Simulation summary

crystal	symmetry	case	method	remark	electron effective mass [electron masses]
Sc2Al5BN8	#156	-	DFT-PBE	doubtful	1.08
Y4AsO4Cl	#10	-	DFT (r2SCAN)	-	0.70
Al4TeSeS2	#6	-	DFT-PBEsol	doubtful	0.49
SnF2Br2	#65	-1.2% biaxial strain in the (010) plane	r²SCAN+D3(BJ)	-	0.42